First-principles data

The (1 1 0) face of MnFeNiGa [F-43m] (film thickness 4.0 Å) was studied in r2SCAN meta-GGA, where its work function equals 4.3 eV.
The (100) surface of FeIr2 [C2/m] (14.0 Å film) was studied in HSE12s (remark: not the ground state; doubtful), where its work function equals 4.8 eV.
Within HISS, the (0 1 0) face of Zr<sub>2</sub>CoNi [P2<sub>1</sub>/m] (film thickness 8.0 Å) is found to have a work function of 4.0 eV.
The (10-10) face of Ta<sub>2</sub>AgAl<sub>3</sub> [P6<sub>3</sub>/mmc] (film thickness 9.0 Å) was studied in SOGGA, where its work function equals 4.3 eV.
The (10-10) face of Ca<sub>3</sub>PdGa<sub>3</sub>Ge<sub>2</sub> [P-62m] (film thickness 17.9 Å) was studied in HISS, where its work function equals 3.2 eV.
Within DFT (PBEsol), the (1 1 0) face of Heusler TiCo<sub>2</sub>Sn [Fm-3m] (film thickness 4.2 Å) is found to have a work function of 4.2 eV.
The (1 1 0) face of ZrNb<sub>2</sub>Mo [P4/mmm] (film thickness 4.6 Å) was studied in r2SCAN+SOC, where its work function equals 4.3 eV.
The (11-20) face of BaGa [P6<sub>3</sub>/mmc] (film thickness 16.8 Å) was studied in r2SCAN meta-GGA, where its work function equals 2.7 eV.
Within DFT (PBEsol), the (10-10) face of MgYAl<sub>4</sub> [P-3m1] (film thickness 9.5 Å) is found to have a work function of 3.5 eV.
The (0 0 1) face of Zr<sub>8</sub>Cu [I4/mmm] (film thickness 6.3 Å) was studied in r2SCAN+D3(BJ), where its work function equals 3.7 eV.
Within DFT-LDA, the (1 0 1) face of Sr<sub>2</sub>Pd [I4/mcm] (film thickness 12.7 Å) is found to have a work function of 2.8 eV.
The (10-11) face of Ag<sub>3</sub>Te [P6<sub>3</sub>/mmc] (film thickness 10.6 Å) was studied in AM05, where its work function equals 4.5 eV.
Within HSE06 hybrid DFT, the (11-20) face of RhNiSi<sub>4</sub> [R-3m] (film thickness 5.8 Å) is found to have a work function of 4.9 eV.
The (1 0 0) face of TiWCu [P4/nmm] (film thickness 6.3 Å) was studied in HSE06 hybrid DFT, where its work function equals 3.9 eV.
Within DFT (PBEsol), the (1 1 0) face of FePdAl<sub>2</sub> [P4/mmm] (film thickness 8.3 Å) is found to have a work function of 4.9 eV.
The (1 1 0) face of YScPt<sub>2</sub> [Fm-3m] (film thickness 7.1 Å) was studied in r2SCAN meta-GGA, where its work function equals 3.5 eV.